Calculated properties

| Formula | Case | Functional | Mean bond length from Cr to F [Å] | Mean bond length from Cr to hydroxide [Å] | Mean bond length from Cr to water [Å] | Number of hydrogen bonds donated to the outer waters | Number of hydrogen bonds accepted from the outer waters |
|---|---|---|---|---|---|---|---|
| aqueous [CrF(OH)2(H2O)3] | octahedral, quartet | B3LYP-D4/C-PCM with 12 explicit outer waters | 1.919 | 1.946 | 2.062 | 7 | 6 |